DFT results

CaNiPaS4 in P21/m | r2SCAN | E_F-referenced center of mass of the occupied S 3p partial DOS -3.83 eV